According to transition-state theory on optB88-vdW//r2SCAN+rVV10, trihydrido(trimethylamine)aluminium adsorbed on a full inhibitor layer of aniline (bound by aniline → C6H6N* + ½ H2; 4.5 per nm²) on clean TiN(100) (cell footprint 1.78 nm², gas pressure set to 10 Pa) (remark: not checked against measurements; its electronic state is in doubt; with estimated vibrations) has a log10 of the equilibrium fractional coverage by the intact molecule at 250 °C, ignoring reactions of -8.8. According to transition-state theory on optB88-vdW//r2SCAN+rVV10, tricarbonyl(trimethylenemethane)ruthenium adsorbed on a full inhibitor layer of 1,3-diisopropylimidazol-2-ylidene (bound by IiPr → IiPr*; 1.3 per nm²), less one molecule per cell, on Cu(111) (clean surface) (cell footprint 1.48 nm², gas pressure set to 10 Pa) (remark: not checked against measurements; with estimated vibrations) has a log10 of the equilibrium fractional coverage by the intact molecule at 250 °C, ignoring reactions of -8.5. According to transition-state theory on optB88-vdW//r2SCAN+rVV10, dimethylbis(methylcyclopentadienyl)hafnium adsorbed on a full inhibitor layer of butanethiol (bound by BuSH → C4H9S* + ½ H2; 6.1 per nm²), less one molecule per cell, on W(110) (clean surface) (cell footprint 1.48 nm², gas pressure set to 10 Pa) (remark: not checked against measurements; the reference layer relaxed to a lower form; with estimated vibrations) has a log10 of the equilibrium fractional coverage by the intact molecule at 250 °C, ignoring reactions of -6.6. According to transition-state theory on rev-vdW-DF2//r2SCAN+rVV10, HfCl4 adsorbed on a full inhibitor layer of butylamine (bound by BuNH2 + OH* → C4H10N* + H2O; 4.2 per nm²) on a-HfO2 (6.7 OH/nm²) (cell footprint 1.19 nm², gas pressure set to 10 Pa) (remark: not checked against measurements; it binds more strongly between the inhibitors; one patch of a glass that a learned potential made; rates may be too high at low temperature; with estimated vibrations) has a log10 of the equilibrium fractional coverage by the intact molecule at 250 °C, ignoring reactions of -9.6. According to transition-state theory on optB88-vdW//r2SCAN+rVV10, H2 adsorbed on methylated amorphous SiO2 (a model of SiOCH), with 2.8 Si-CH3 and 1.4 OH per nm², carrying the product of O-H* + Mo(NMe2)4 → O-Mo(NMe2)3* + HNMe2 (cell footprint 1.45 nm², gas pressure set to 10 Pa) (remark: not checked against measurements; a bond of the adsorbed molecule is much longer than in the gas; one patch of a glass that a learned potential made; the slab may have a lower form) has a log10 of the equilibrium fractional coverage by the intact molecule at 250 °C, ignoring reactions of -9.7. At the transition-state theory on rev-vdW-DF2//r2SCAN+rVV10 level, MoO2Cl2 adsorbed on a full inhibitor layer of phenylphosphonic acid (bound by PhPO3H2 → PC6H6O3* + ½ H2; 2.0 per nm²) on Mo(110) (clean surface) (cell footprint 1.54 nm², gas pressure set to 10 Pa) (remark: not checked against measurements; with estimated vibrations) shows a log10 of the equilibrium fractional coverage by the intact molecule at 400 °C, ignoring reactions of -0.1. At the transition-state theory on rev-vdW-DF2//r2SCAN+rVV10 level, tetrakis(dimethylamido)hafnium adsorbed on a full inhibitor layer of CF3C2H4SH (bound by CF3C2H4SH → C3H4SF3* + ½ H2; 5.7 per nm²), less one molecule per cell, on Ru(0001) (clean surface) (cell footprint 1.57 nm², gas pressure set to 10 Pa) (remark: not checked against measurements; the reference layer relaxed to a lower form; with estimated vibrations) shows a log10 of the equilibrium fractional coverage by the intact molecule at 250 °C, ignoring reactions of -12.0. At the transition-state theory on r2SCAN+rVV10 level, H2O adsorbed on a full inhibitor layer of butyltrihydroxysilane (bound by Si(nBu)(OH)3 + NH2* → SiC4H11O3* + NH3; 3.4 per nm²) on a-Si3N4 with 4.3 NH2/nm² and 4.3 NH/nm² (cell footprint 1.16 nm², gas pressure set to 10 Pa) (remark: this method missed its lab check on layers' densities and losses; one patch of a glass that a learned potential made; the slab has a lower form) shows a log10 of the equilibrium fractional coverage by the intact molecule at 250 °C, ignoring reactions of -7.4.